Simulation summary

| formula | space group | case | method | remark | result |
|---|---|---|---|---|---|
| interstitial Ti in amorphous LaAlO3 | - | total charge +4, EF halfway between the band edges, sample mean over cells with the metal at each cell's lowest-energy site | DFT-r2SCAN | not checked against measurements; a learned potential made the glass | insertion energy relative to bulk Ti -3.45 eV; solution energy referenced to the isolated Ti atom -8.10 eV |
| Si2N2O | - | recoiling Si atom, sinoite structure, axes c < b < a, bonded to 3 N and 1 O, 200-atom cell at 0 K, kicked along [-1 0.3 -0.33], 23° from pointing at a bonded neighbour, on a line that passes 0.6 Å from the O atom 1.5 Å ahead, one trajectory after a recoil of 32.6 eV | r²SCAN molecular dynamics | - | PKA displacement magnitude Δr(t = 37.58 fs) 2.11 Å; PKA displacement magnitude Δr(t = 55.86 fs) 2.43 Å; PKA displacement magnitude Δr(t = 82.77 fs) 2.77 Å; PKA displacement magnitude Δr(t = 124.73 fs) 3.03 Å; PKA displacement magnitude Δr(t = 185.21 fs) 2.90 Å; PKA displacement magnitude Δr(t = 276.43 fs) 2.81 Å |
| gaseous GeMe3(OCH2CF3) | - | name: trimethyl(2,2,2-trifluoroethoxy)germane | binary-encounter-Bethe (BEB) theory on G0W0 levels//ωB97X-D3(BJ) | this method missed its lab check | total electron ionization (EI) cross-section maximum 21.4 Å² |
| H–Ge(100)(2×1) with one Ge–H bond per dimer atom | - | band of the antisymmetric C-H stretch of CH3 bonded to N (one mode per cell) at the reacting site after the step Ge-H* + Hf(NEtMe)4 → Ge-NEtMe* + HfH(NEtMe)3, in-plane cell area of 1.3 nm² | rev-vdW-DF2 | the product may have lower forms | mean bond length ⟨r⟩ of the stretching bonds 1.102 Å |
| gallium nitride | - | N–Sn defect pair (N_i–Sn_Ga), ground-state configuration in each charge state | DFT-r2SCAN | the pair may not be bound; not checked against measurements | relaxation volume at charge +2, Fermi level at the top of the valence band 20.8 Å3; relaxation volume (charge state +2, electron reservoir at the CBM) 32.2 Å3; linear strain dependence of the formation energy under in-plane biaxial tension on (001), defect charge +2, Fermi level pinned at the valence band edge -504 meV/%; strain sensitivity of the defect formation energy under [100] uniaxial tensile stress, signed minimum over orientations (q = +2, Fermi level at VBM) -195 meV/%; max. dE_f/dε over orientations (uniaxial stress ∥ [100], tensile ε > 0, q = +2, EF = E_VBM) -120 meV/% |
| Ga-Zn-O in the amorphous phase (Ga:Zn at. ratio 1:1) | - | O atom (bonded to 4 Zn; 2.62 Å from the defect) at an O vacancy holding one H (charge -1; as H on metal; the missing O was bonded to 1 Ga and 3 Zn; nearest metals Zn at 1.7 Å, Ga at 1.7 Å, Zn at 1.8 Å, Zn at 2.1 Å and Zn at 3.7 Å) | HSE06 on r²SCAN geometries | such values missed their lab check; a learned potential made the glass; it may ionize in a larger cell; metals trap two of the electrons; the sign means little, as η is near 1 | ¹⁷O quadrupole coupling constant (C_Q) 2.20 MHz |
| elementary step H2* → 2H* on Mo(321) in the presence of 3.6 N(CH3)2* per nm² | - | in-plane cell area 1.11 nm² | rev-vdW-DF2 | this method missed its lab check on clean surfaces' barriers | reverse activation barrier from the separately adsorbed products 1.37 eV; ETS relative to the gas-phase reactant -0.29 eV; ΔΔE_TS (covered − clean, each vs. gas phase) 0.11 eV |
| polar orthorhombic (Pca21) HfO2 with Al on 6.25% of the cation sites and Ta on 6.25% of the cation sites | - | clamped to the polar phase's (001) plane at 0% biaxial strain, in its own lowest orientation, one quasi-random Hf28Al2Ta2O64 cell | DFT (LDA) | not checked against measurements | min(apc, bpc, cpc) 4.941 Å; middle pseudocubic lattice parameter 4.976 Å; largest of the three pseudocubic cell lengths 5.178 Å |
| amorphous In-Ga oxide (In:Ga = 1:5) | - | O atom (bonded to 1 In and 2 Ga; 3.39 Å from the defect) (the lower in coupling of 2 such) at interstitial H (charge -1; as a hydroxyl; nearest metals Ga at 2.6 Å, Ga at 2.6 Å, Ga at 2.7 Å, Ga at 2.8 Å and Ga at 3.0 Å) | DFT-r2SCAN | such values missed their lab check; a learned potential made the glass; metals trap two of the electrons, and in HSE06 such forms are almost never as stable as charge +1; includes a lasting rearrangement of the glass | ¹⁷O quadrupole coupling constant (C_Q) 4.24 MHz; η (EFG) 0.48 |
| cyclo[CH2CH2CH2CH2CHCH] adsorbed on a Mo/Si-terminated tetragonal MoSi2(110) slab | - | - | detailed balance with unit sticking on rev-vdW-DF2 | this method missed its lab check on binding energies | log10 k_des(200 °C) in s⁻¹ 3.9; log10 k_des(300 °C) in s⁻¹ 6.4; log10 k_des(400 °C) in s⁻¹ 8.1 |
| wurtzite AlN | P63mc | Y on Al's site next to a vacancy of Al, charge -3, atom: Al with 4 N at 1.77 to 1.92 Å, 3.2 Å from the defect | HSE06 ΔSCF on r²SCAN geometries | such values missed their lab check, which had only other elements | ΔEB(Al 2p) relative to the perfect crystal -1.71 eV |
| OH-terminated amorphous HfO2 (6.7 OH nm⁻²) | - | N atom (in C6H17HfN2O; bonded to 2 C and Hf; one of 2 alike) of the adsorbed product of the step O-Hf(NEtMe)3* + H2O → O-Hf(NEtMe)2(OH)* + HNEtMe (earlier: Hf(NEtMe)4 binds at O-H and loses NEtMe as HNEtMe), coverage 0.84 × 10¹⁴ cm⁻² | r²SCAN+rVV10 | one small patch, and a learned potential made the glass; the product may have lower forms | distance from N to its nearest bonded C neighbour 1.45 Å; largest bond length d(N–C) 1.46 Å; bond distance R(N–Hf) 2.04 Å; height above the topmost non-hydrogen atom of the adsorbate-free surface 1.4 Å |
| copper dialuminide | I4/mcm | random distribution of Zn on the Al sublattice, Al-site fraction 9%, overall site fraction 6.2/100 | DFT-PBEsol | - | atomic RMSD from ideal lattice sites 0.02 Å; maximum principal strain of any cell against the equal-volume ideal crystal, uncertainty up to 2 percentage points 1.1 % |
| niobium diboride | P6/mmm | Sn diffusion by exchange with a vacancy, on the Nb sublattice, in a pair with one Nb vacancy | optB86b-vdW on r²SCAN geometries | not checked against measurements; activation energies built on it missed their lab check | barrier to migration parallel to the (001) plane 4.86 eV; upper-bound activation energy for migration in three dimensions 8.03 eV; highest transition-state energy among the impurity hops, referenced to the ground-state impurity–vacancy complex 0.88 eV |
| Al0.75Sc0.25N in the flat-layer P6_3/mmc-type hexagonal structure (planarity imposed), cation sites 6.25% occupied by Hf and 2.08% vacant for charge neutrality | - | lattice-matched in plane to wurtzite (0001), biaxially strained by +2%, one SQS supercell (Al32Sc12Hf3N48) | r²SCAN+rVV10 | - | effective coordination number around Al 4.0; d_mean(Al), bond length 1.915 Å; effective coordination number around Sc 4.6; d_mean(Sc), bond length 2.080 Å; effective coordination number around Hf 4.7; d_mean(Hf), bond length 2.060 Å |
| interstitial O near the interface of Hf0.5Zr0.5O2/SiO2 on Si(001) | - | 1.5 Å into the amorphous SiO2 from interface 2, the first interface of SiO2 with Hf0.5Zr0.5O2, bonded to 1 O + 1 Si at charge 0, bonded to 2 Si at charge -2 | HISS | one site in one model; one charge is only metastable; not converged with the cell's size; the same calculation in HSE06 missed its lab check | 0/-2 trap level above the silicon valence band edge -0.42 eV |
| C | Fd-3m | O on C's site next to a vacancy of C, net spin 2 μB at charge 0 and 3 μB at charge -1 | HISS | the spin is unsure; this method missed its lab check | (1-/0) defect level above the top of the valence band 3.24 eV; (1-/0) defect level below the bottom of the conduction band 2.78 eV |
| gallium phosphide | - | Zn–Zn defect pair (ZnGa–ZnGa), charge -1, spin 1/2, about C2v symmetry, nucleus: P with 4 Ga at 2.36 to 2.38 Å, 7.7 Å from the atom with the most spin, mean of 2 alike | PBEsol on HSE06 geometries | probably depends on the cell's size; the isotropic part lacks core polarization; in a test radical the isotropic part was over 25% off the all-electron value | isotropic component of the phosphorus-31 hyperfine tensor 9.16 MHz; ³¹P dipolar HFC A_dip (A∥ = A_iso + 2A_dip) 10.1 MHz |
| a-In–Ga–Zn–O with cation ratio In:Ga:Zn = 1:3:2 | - | O atom (neighbours Ga at 1.85 Å (which has 4 O), Ga at 1.88 Å (4 O), Zn at 1.96 Å (4 O); 3.54 Å from the defect) at an O vacancy (charge 0; the missing O was bonded to 1 Ga and 3 Zn; nearest metals Zn at 1.2 Å, Ga at 1.4 Å, Zn at 3.0 Å, Zn at 3.2 Å and Ga at 3.2 Å) | DFT-r2SCAN | such values missed their lab check; a learned potential made the glass; includes a lasting rearrangement of the glass | ¹⁷O quadrupole coupling constant (C_Q) 4.95 MHz; η (EFG) 0.21 |
| CuCl (110) surface | - | ligand transfer Cl* + Al(CH3)3 → CH3* + AlCl(CH3)2, which hands CH3 to a top Cu atom (originally bonded to 3 Cl), surface area of 1.60 nm² per cell | RPBE//r²SCAN+rVV10 | r2SCAN+rVV10 missed its lab check on barriers; no saddle was found; the product has a lower form; the whole slab distorted, so it may not be the real surface | ΔE‡ relative to the adsorbed state -0.14 eV |
| interstitial Rh in amorphous MgSiO3 | - | charge state 0, averaged over cells | DFT-r2SCAN | a learned potential made the glass | QTAIM charge of Rh at the start of migration -0.09 e; net spin moment at the start of migration 1 Bohr magnetons; distance from Rh to its nearest atom at the start of migration 2.04 Å; elastic strain energy of the glass network at the start of migration 0.67 eV |
| monoclinic HfO2(010) between platinum(111) electrodes | - | O atom (bonded to 4 Hf at 2.09 to 2.69 Å; 2.5 Å from the defect's centre; 4.3 Å into the monoclinic HfO2(010) from the electrode's outer plane) at interstitial F (1.9 Å into the monoclinic HfO2(010) from the electrode's outer plane) in a stack | r²SCAN ΔSCF | atoms' shifts narrowly missed their lab check; one small model of the interface; the shift's zero is unsure by a few tenths of an eV | O 1s binding energy shift referenced to the average in defect-free monoclinic HfO2(010) at 3–5.5 Å from the metal -0.05 eV |
| a-In–Ga–Zn–O with cation ratio In:Ga:Zn = 1:1:4 | - | O atom (bonded to 2 In and 2 Zn; 2.02 Å from the defect) at interstitial H (charge +1; as a hydroxyl; nearest metals Zn at 2.4 Å, Zn at 2.5 Å, Zn at 2.5 Å, Zn at 2.7 Å and In at 3.2 Å) | DFT-r2SCAN | not checked against measurements; a learned potential made the glass; without the cell's charged background, about 0.2 eV higher per unit of positive charge; with the core hole its sign may differ | O 1s BE shift (initial state only) vs. mean O BE of the defect-free film 0.08 eV; O 1s BE shift (initial state only, same atom, defective minus pristine) 0.28 eV |
| β-Si3N4(0001) with 6.0 NH2 and 6.0 NH per nm² | - | etch step (*N)SiF3 + HF(g) + MeOH(g) → *NH + CH3OH(g) + SiF4(g) (HF breaking the last Si-N back bond, with MeOH as the proton's relay; once the site has reacted with 2 HF; the site also has a dative bond), 1.50 nm² cell | r²SCAN+rVV10 | the reference surface relaxed to a lower form | Δμ per cell along the outward normal (final minus initial surface, any gaseous product removed) 0.57 e Å |